B2GP-PLYP-D3(BJ)//ωB97X-D3(BJ) gives the gas-phase dissociation InEt → In + C2H5 (remark: not checked against measurements) a bond dissociation energy D_0 of 1.94 eV.
r²SCAN+rVV10 predicts that an isolated GaN(112̄0) slab of 10 cation planes built from the P6_3mc wurtzite phase (with 1 HCl taken up on each face per 29 Å² cell) (remark: not checked against measurements; sensitive to the arrangement of H; the k-mesh can miss a band edge) has an ionization energy averaged over both surfaces of 7.00 eV, an electron affinity averaged over both surfaces of 4.86 eV and a theoretical energy gap (counting any surface states) of 2.15 eV.
rev-vdW-DF2//r²SCAN+rVV10 gives the reaction [C4H9S]* + AlMe2(OiPr) → Me* + [C4H9S]AlMe(OiPr)* (AlMe2(OiPr) = isopropoxodimethylaluminium) at a full inhibitor layer of butanethiol (bound by BuSH → C4H9S* + ½ H2; 5.7 per nm²), less one molecule per cell, on Ru (0001), bare (1.57 nm² cell) (remark: not checked against measurements) a reaction energy from the separated reactants to the adsorbed products of -0.94 eV.
HSE06-D3(BJ)//r²SCAN+rVV10 predicts that the etch reaction ScF3(s) + 2 H(Me2amd)(g) → ScF(Me2amd)2(g) + 2 HF(g) (Me2amd = N,N'-dimethylacetamidinate) of ScF₃ (bulk) [Pm-3m] (remark: only r2SCAN+rVV10 has a lab check's verdict) has an overall reaction energy, normalized per atom removed of 3.97 eV.
scalar-relativistic r²SCAN gives an isolated pair of neutral P and Se atoms (lowest electronic state found, classical scattering by the repulsive part of the potential, by centre-of-mass energy) (remark: not checked against measurements) a MTCS at 100 eV of 3.58 Å², a MTCS at 300 eV of 2.05 Å², a MTCS at 1000 eV of 1.02 Å² and a MTCS at 3000 eV of 0.479 Å².
r²SCAN with semicore states predicts that an In atom (bonded to 6 O at 2.09 to 2.59 Å) in underdense amorphous InGaZnO₄ of density 5.53 g/cm³ (defect-free, quenched sample 4) (remark: such values missed their lab check, which had only other elements; a learned potential made the glass) has a ¹¹⁵In C_Q of -193 MHz.
PBEsol predicts that the band of the O-H stretch of hydrogen-bonded OH bonded to two Al (one mode per cell) at the reacting site after the step O-H* + O-HfCl3* → (O)2HfCl2* + HCl (earlier: HfCl4 binds at O-H and loses Cl as HCl) on hydroxylated (0001) surface of α-Al₂O₃ at a bridging OH coverage of 15.3 nm⁻² (1.4 nm² cell) (remark: the product may have lower forms) has a mean bond length ⟨r⟩ of the stretching bonds of 0.983 Å.
B2GP-PLYP-D3(BJ)//ωB97X-D3(BJ) gives the gas-phase dissociative electron attachment e⁻ + SnF4(PMe3) → SnF4⁻ + PMe3 (remark: not checked against measurements) a 0 K thermochemical limit for the reaction of -0.96 eV.
B2GP-PLYP-D3(BJ)//ωB97X-D3(BJ) predicts that the gas-phase dissociative ionization e⁻ + CoCp(CNMe) → CoCp + CNMe⁺ + 2 e⁻ (CNMe: methyl isocyanide) (remark: not checked against measurements) has a 0 K thermochemical limit for the reaction of 13.49 eV.
binary-encounter-Bethe (BEB) theory on Hartree-Fock orbitals with an ωB97M-V threshold predicts that gaseous P(OEt)3 (name: triethoxyphosphine) (remark: not checked against measurements) has a total electron ionization (EI) cross-section maximum of 22.7 Å² and an electron kinetic energy at the ionisation cross-section peak (E_peak) of 82 eV.
r²SCAN+rVV10 predicts that the reaction [C5H9O2]* + Hf(NMe2)4 → NMe2* + [C5H9O2]Hf(NMe2)3* (Hf(NMe2)4 = tetrakis(dimethylamido)hafnium) at a full inhibitor layer of pivalic acid (bound by tBuCOOH + OH* → C5H9O2* + H2O; 3.3 per nm²) on amorphous HfO₂ with 6.7×10¹⁴ OH/cm² (1.19 nm² cell) (remark: an unconfirmed saddle; one patch of a glass that a learned potential made) has a qB(reacting O, TS) from Bader charge analysis of -1.31 e and a qB(reacting N, TS) from Bader charge analysis of -1.24 e.
transition-state theory on RPBE//r²SCAN+rVV10 gives the etch step (*Si)2(*SiBr)SiBr + HF(g) → (*Si)2(*SiBr)SiF + HBr(g) (HF replacing Br) on Si(100)-(2×1), with one Br on each dimer atom (1.18 nm² cell) (remark: r2SCAN+rVV10 missed its lab check on barriers) a log₁₀ of the barrier-crossing rate (s⁻¹ per free site) from the gas phase at 25 °C and 1 Torr of -17.6, a log₁₀ of the barrier-crossing rate (s⁻¹ per free site) from the gas phase at 250 °C and 1 Torr of -8.8 and a log₁₀ of the barrier-crossing rate (s⁻¹ per free site) from the gas phase at 600 °C and 1 Torr of -4.0.